[r2SCAN+U+rVV10] anatase TiO₂ (space group I4₁/amd), (101)-oriented surface: surface energy per unit area = 0.9 J m-2; vs lab value: TiO2 (anatase, I41/amd): mean surface energy = 0.74 J/m² (anhydrous surface)
[DFT (r2SCAN)] trigonal Zr₂C (space group P3̄m1), (011̄3)-oriented surface: surface energy per unit area = 1.8 J m-2
[DFT (PBEsol)] hexagonal ordered Zr₀.₂₅Ti₀.₇₅ (space group P6₃/mmc), (202̄1)-oriented surface: surface energy per unit area = 2.0 J m-2
[DFT (r2SCAN)] orthorhombic Ca₃Tl₂Ge₃ (space group Pnma), (001)-oriented surface: surface energy per unit area = 0.6 J m-2
[DFT (r2SCAN)] hexagonal Hf₂Ni₃Si (space group P6₃/mmc), (202̄3)-oriented surface, NSP calculation: surface energy per unit area = 2.3 J m-2
[DFT (PBEsol)] Hf2Si (space group I4/mcm), (111) surface: surface energy per unit area = 2.5 J m-2
[DFT (r2SCAN)] monoclinic Ag₂TeO₃ (space group P2₁/c), (011)-oriented surface: surface energy per unit area = 0.3 J m-2
[DFT (r2SCAN)] tetragonal Zr₄CoCu (space group P4/mcc), (211)-oriented surface: surface energy per unit area = 1.8 J m-2
[DFT (r2SCAN)] tetragonal Ti₂Co₅GaB₂ (space group P4/mbm), (100)-oriented surface: surface energy per unit area = 2.8 J m-2
[DFT (r2SCAN)] tetragonal La₅GaSn₂ (space group I4/mcm), (211)-oriented surface: surface energy per unit area = 0.8 J m-2
[r2SCAN+rVV10] Cd2Ge2SbAs3 (space group C2), (100) surface: surface energy per unit area = 0.7 J m-2
[DFT (r2SCAN)] orthorhombic CrO₂ (space group Pnma), (201)-oriented surface: surface energy per unit area = 1.0 J m-2
[r2SCAN+rVV10] tetragonal AgHg₂GaSe₄ (space group I4̄), (103)-oriented surface: surface energy per unit area = 0.4 J m-2
[DFT (r2SCAN)] rhombohedral Mg₃WO₆ (space group R3), (0001)-oriented surface: surface energy per unit area = 1.0 J m-2
[DFT (r2SCAN)] orthorhombic YGe₃ (space group Cmcm), (170)-oriented surface: surface energy per unit area = 0.9 J m-2
[DFT (r2SCAN)] tetragonal Ta₅GeSi₂ (space group I4/mcm), (310)-oriented surface: surface energy per unit area = 2.6 J m-2
[r2SCAN+rVV10] HgZn3Te4 (space group Pmn21), (010) surface: surface energy per unit area = 0.3 J m-2
[DFT (r2SCAN)] rhombohedral Fe₇RhSe₁₆ (space group R3̄), (112̄0)-oriented surface, NSP calculation: surface energy per unit area = 1.1 J m-2
[DFT (r2SCAN)] monoclinic SmNi₃Zn₉ (space group C2/m), (010)-oriented surface, NSP calculation: surface energy per unit area = 1.4 J m-2
[r2SCAN+rVV10] orthorhombic ZnGaSnSb₃ (space group Imm2), (011)-oriented surface: surface energy per unit area = 0.7 J m-2
[DFT (r2SCAN)] cubic Co₂CrAl (space group Fm3̄m), (331)-oriented surface: surface energy per unit area = 2.8 J m-2
[r2SCAN+rVV10] Laves phase CsBi₂, (331)-oriented surface: surface energy per unit area = 0.3 J m-2
[DFT (r2SCAN)] NiGa7(BF4)8 (space group P1), (1-20) surface (remark: perhaps lowered by a distortion): surface energy per unit area = 0.1 J m-2
[DFT (r2SCAN)] tetragonal ordered MgGa₂Sn₀.₇₅Si₀.₂₅N₄ (space group I4̄m2), (100)-oriented surface: surface energy per unit area = 1.9 J m-2